DFT results

the gas-phase dissociative ionization e⁻ + SiH2(nPr) → SiH(nPr) + H⁺ + 2 e⁻ was studied in r²SCAN-D4//ωB97X-D3(BJ) (remark: not checked against measurements), where its thermochemical threshold E_th(0 K) equals 16.72 eV.
an isolated system of one neutral beryllium atom and one neutral rhodium atom (lowest-energy electronic solution found, head-on encounter, energy as E_CM) was studied in scalar-relativistic PBE0 (remark: not checked against measurements), where its classical turning point at 1 eV equals 1.422 Å, its classical turning point at 3 eV equals 1.343 Å, its classical turning point at 10 eV equals 1.180 Å, its classical turning point at 30 eV equals 0.979 Å, its classical turning point at 100 eV equals 0.751 Å and its classical turning point at 300 eV equals 0.544 Å.